DFT results

According to AMSET (on r2SCAN's bands), germanium disulfide [I-42d, no. 122] has an electron mobility in the photodiode of 21.4 cm²/Vs and a μ_p in the photodiode of 12.0 cm²/Vs.
According to AMSET (on r2SCAN's bands), orthorhombic bismuth metasilicate [Cmc2_1, no. 36] has an electron mobility in the photodiode of 14.0 cm²/Vs and a μ_p in the photodiode of 4.1 cm²/Vs.
According to AMSET (on HSE06's bands), Al2MoO6 [P42/mnm] (wavelength: 193, thickness: 2000, diameter: 80, bias: 5, gap: HSE06, bands: hse06) has an electron mobility in the photodiode of 50.2 cm²/Vs and a μ_p in the photodiode of 29.4 cm²/Vs.
According to AMSET (on r2SCAN's bands), CuYPbS3 [Pnma, no. 62] has an electron mobility in the photodiode of 4.6 cm²/Vs and a μ_p in the photodiode of 3.2 cm²/Vs.
According to AMSET (on r2SCAN's bands), magnesium orthotellurate [R-3, no. 148] (wavelength: 213, thickness: 1200, diameter: 40, bias: 3, gap: G0W0, bands: semilocal) has an electron mobility in the photodiode of 110.9 cm²/Vs and a μ_p in the photodiode of 3.8 cm²/Vs.
At the AMSET (on r2SCAN's bands) level, barium nitridoborate [P2_12_12_1, no. 19] shows an electron mobility in the photodiode of 5.9 cm²/Vs and a μ_p in the photodiode of 0.6 cm²/Vs.
According to AMSET (on r2SCAN's bands), BaZnO2 [P3121] has an electron mobility in the photodiode of 47.5 cm²/Vs and a μ_p in the photodiode of 2.6 cm²/Vs.
At the AMSET (on r2SCAN's bands) level, antimony triselenide [P2_1/c, no. 14] shows an electron mobility in the photodiode of 52.4 cm²/Vs and a μ_p in the photodiode of 36.9 cm²/Vs.
According to AMSET (on r2SCAN's bands), Bi4Se3S3 [Pmc2_1, no. 26] has an electron mobility in the photodiode of 21.6 cm²/Vs and a μ_p in the photodiode of 12.6 cm²/Vs.
At the AMSET (on r2SCAN's bands) level, PbBi2Se4 [R-3m] (wavelength: 1000, thickness: 2500, diameter: 13, bias: 5, gap: HSE06, bands: semilocal) shows an electron mobility in the photodiode of 491.9 cm²/Vs and a μ_p in the photodiode of 134.1 cm²/Vs.
According to AMSET (on r2SCAN's bands), Sr2ThO4 [Pbam] has an electron mobility in the photodiode of 30.9 cm²/Vs and a μ_p in the photodiode of 4.4 cm²/Vs.
At the AMSET (on r2SCAN's bands) level, spinel MgDy2S4 shows an electron mobility in the photodiode of 44.6 cm²/Vs and a μ_p in the photodiode of 9.2 cm²/Vs.
At the AMSET (on r2SCAN's bands) level, LaGaSe2 [Pm] shows an electron mobility in the photodiode of 51.0 cm²/Vs and a μ_p in the photodiode of 81.7 cm²/Vs.
At the AMSET (on r2SCAN's bands) level, Mg2Te3O8 [C2/c, no. 15] shows an electron mobility in the photodiode of 4.2 cm²/Vs and a μ_p in the photodiode of 6.5 cm²/Vs.
According to AMSET (on r2SCAN's bands), Zn2GeSiN4 [P2_1, no. 4] has an electron mobility in the photodiode of 541.6 cm²/Vs and a μ_p in the photodiode of 31.6 cm²/Vs.
At the AMSET (on r2SCAN's bands) level, Zn4CdSe5 [I-4m2, no. 119] shows an electron mobility in the photodiode of 458.0 cm²/Vs and a μ_p in the photodiode of 29.8 cm²/Vs.